First-principles data

[r2SCAN] Li2SeO4·H2O in P21, #4: bulk modulus K = 26 GPa
[r2SCAN] Ba3Al(BO3)3 in R-3, #148: bulk modulus K = 97 GPa
[r2SCAN] BaGaAl in P4/nmm, #129: bulk modulus K = 27 GPa
[r²SCAN+U] KVOF3 in C2/m, #12: bulk modulus K = 36 GPa
[r2SCAN] BaCuScS3 in Cmcm, #63: bulk modulus K = 65 GPa
[r2SCAN] Nb3SiN in Cmcm, #63: bulk modulus K = 240 GPa
[r2SCAN] DyPtIn in P-62m, #189: bulk modulus K = 112 GPa
[r2SCAN] LaCoNi2 in R-3m, #166: bulk modulus K = 98 GPa
[r2SCAN] YAuGa3 in I4mm, #107: bulk modulus K = 98 GPa
[r2SCAN] La2PdZn3Ga4 in P-4m2: bulk modulus K = 85 GPa
[r2SCAN] Fe2TaIn in Fm-3m, #225: bulk modulus K = 152 GPa
[r2SCAN] Ti2MnPt in P4/mmm, #123: bulk modulus K = 204 GPa
[r2SCAN] Na3Ca2TaO6 in Fddd, #70: bulk modulus K = 93 GPa
[r²SCAN+rVV10] C26H16N4O4 in P-1, #2: bulk modulus K = 16 GPa
[r2SCAN] ScFeSi2 in Cmce, #64: bulk modulus K = 137 GPa
[r2SCAN] BaMg5Zn2 in Immm, #71: bulk modulus K = 36 GPa